Simulation summary

Calculations on cubic Mn₃Fe₄F₁₈ (space group No. 217) with r2SCAN+U+rVV10 yield a formation energy per atom of -2.61 eV atom⁻¹. Calculations on monoclinic Zn₂MoO₅ (space group No. 15) with r2SCAN yield a formation energy per atom of -1.77 eV atom⁻¹. With r2SCAN, we obtain for tetragonal MgSiP₂ (space group No. 92) a formation energy per atom of -0.46 eV atom⁻¹. Experimentally, Mo3C2 (phase not stated) has a formation enthalpy of -64 kJ/mol. With r2SCAN, we obtain for trigonal Mo₃C₂ (space group No. 164) a formation energy per atom of 0.00 eV atom⁻¹. With r2SCAN, we obtain for trigonal W₂CuSn (space group No. 143) a formation energy per atom of 0.07 eV atom⁻¹. Calculations on W7Ge3 (space group P21/m) with r2SCAN yield a formation energy per atom of 0.09 eV atom⁻¹. Calculations on trigonal Cs₂PtHg (space group No. 164) with r2SCAN yield a formation energy per atom of -0.26 eV atom⁻¹. Experimentally, CoCl2 (CdCl2 type, R-3m) has a formation enthalpy of -313 kJ/mol. With r2SCAN+U+rVV10, we obtain for tetragonal CoCl₂ (space group No. 122) a formation energy per atom of -0.99 eV atom⁻¹.